Calculated properties

## tetragonal Au12AgZn3 (#123), neutral Au-site vacancy (site 4 of 5), 32-atom cell, from the pure elements
PET-MAD-S 1.6 (machine-learned potential) results
ΔE_f: 0.41 eV

## orthorhombic CdSnGeO4 (#26), substitutional Al on the Ge site, 1 in 4
PET-OMAD-S (machine-learned potential) results
ΔE_sub: -3.01 eV

## tetragonal iridium(IV) oxide(100) (#136), 4.5 Å film
LDA results
density of states N(E) averaged over approximately E_F ± 0.2 eV: 0.922 states/eV per atom

## Y5CuGa4 (P4/mmm), (101) surface, 3.4 Å film
GGA-PBEsol results
work function φ: 3.52 eV

## SnPt4Se10 (P-3m1)
rev-vdW-DF2 results
density of states N(E) averaged over approximately E_F ± 0.4 eV: 0.200 states/eV per atom

## monoclinic InGaAl3P5 (#8), neutral P-site vacancy (site 2 of 5), 30-atom cell, from the pure elements
GGA-PBEsol results
ΔE_f: 4.07 eV

## trigonal Zr2Sn2PtS10 (#156), neutral S-site vacancy (site 7 of 10), 45-atom cell
r2SCAN+D3(BJ) results
mean outward NN displacement Δr around the defect: 0.048 Å
maximum displacement of a host atom from its unrelaxed position: 0.643 Å

## monoclinic K3ScH6 (#12)
HSE results
remark: doubtful
hole effective mass m_h* harmonically averaged over directions: 1.784 m_e

## YMnAu4, (110) surface slab, about 8 Å thick, with Ag for the outermost Au
AM05 results
total magnetic moment per atom: 0.68 μ_B/atom

## rhombohedral In2Ga4P5As (#146), substitutional N on the P site (next to 4 Ga), 1 in 10
RS-DDH results
calculated widest DOS gap near the Fermi level E_F: 0.541 eV
calculated HOMO-LUMO gap: 0.541 eV

## hexagonal ordered Ti5Ge1.5Si1.5 (#189), substitutional Al on the Si site, 1 in 6
r²SCAN results
lattice parameter a: 7.513 Å
unit cell dimension c: 5.170 Å
⟨d_NN⟩ (dopant site, 11-fold coordination): 2.765 Å
ΔV_atom/V_atom: 0.799 %

## cubic TaW2Mo (#225)
SOGGA results
density of states N(E) averaged over approximately E_F ± 0.2 eV: 0.405 states/eV per atom
average Fermi velocity: 7.988 10⁵ m/s

## TaGeTe4, substitutional Si on the Ge site in a sheet, 1 in 6
HSE results
remark: doubtful: the cells may differ in a second way, such as a distortion that only some of them made, so their differences needn't come from the stated change
density of states N(E) averaged over approximately E_F ± 0.4 eV: 0.190 states/eV per atom

## CoGa2S4 (I-4), In substituting for Co, 12.5% In
LDA results
net spin magnetisation per cell: 20 Bohr magnetons
largest atomic spin magnetic moment: 2.049 Bohr magnetons

## tetragonal Y4SiSe3 (#139)
GGA-PBEsol results
bulk modulus: 82 GPa

## orthorhombic Pd8InGa2(001) (#71), 6.1 Å film
r2SCAN+SOC results
density of states N(E) averaged over approximately E_F ± 0.2 eV: 0.511 states/eV per atom

## trigonal CaScCu2Ga2 (#164), neutral Ca-site vacancy, 36-atom cell, from the pure elements
HSE results
remark: doubtful: it includes the strain energy of another functional's geometry
ΔE_f: 3.43 eV

## tetragonal strontium hafnium oxide (#140), substitutional Mg on the Sr site, 1 in 6
r²SCAN results
remark: doubtful: the cell's symmetry or starting geometry may have kept it from a lower structure
ΔE_sub: 3.03 eV

## SrCu2B2O6 (I4/mcm), Ge substituting for B, 1 in 8
GGA-PBEsol results
remark: not the ground state
largest atomic spin magnetic moment: 0.727 Bohr magnetons

## trigonal CaMgCu2P2(11-20) (#164), 7.9 Å film
rMS-RPBEl results
calculated smallest valence-to-conduction band gap at the same k-point: 0.568 eV

## orthorhombic Cd3S2Se (#43)
HSE12 results
calculated band gap E_g: 2.16 eV

## trigonal HfTi2Te6 (#162), nanosheet, 4 layers
SCAN+rVV10 results
density of states N(E) averaged over approximately E_F ± 0.2 eV: 0.385 states/eV per atom

## orthorhombic InCrS3 (#36), nanosheet, 2 layers
r²SCAN results
electron affinity χ: 5.02 eV

## LaY3In2 (Pmc21)
r²SCAN results
density of states N(E) averaged over approximately E_F ± 0.4 eV: 1.005 states/eV per atom

## tetragonal Ca2PdH4(100) (#139), 7.0 Å film
r²SCAN results
surface energy γ: 0.92 J/m²

## rhombohedral Ta2W4Mo (#166)
GGA-PBEsol results
density of states N(E) averaged over approximately E_F ± 0.4 eV: 0.411 states/eV per atom

## Pb4S3Se (R-3m), neutral Se-on-S antisite (site 2 of 2), 32-atom cell, from the pure elements
GGA-PBEsol results
ΔE_f: 0.09 eV

## hexagonal Zr6SnBi2 (#189)
GGA-PBEsol results
frequency of the lowest Γ-point optical mode (negative values denote imaginary frequencies): 63.62 cm⁻¹

## orthorhombic Ba2PbF6(001) (#71), 19.2 Å film
PBEsol+D3(BJ) results
electron affinity χ: 0.68 eV

## PdZn3 (Pm-3m), (111) surface, 6.6 Å film
OFR2 results
remark: doubtful
density of states N(E) averaged over approximately E_F ± 0.2 eV: 0.422 states/eV per atom

## trigonal Rb3NaMo2O8 (#164), substitutional Ta on the Mo site, 1 in 6
r²SCAN results
ΔE_sub: 0.82 eV

## MgNbGa2 (P4/mmm), Al substituting for Mg, 1 in 8
r²SCAN results
density of states N(E) averaged over approximately E_F ± 0.4 eV: 0.486 states/eV per atom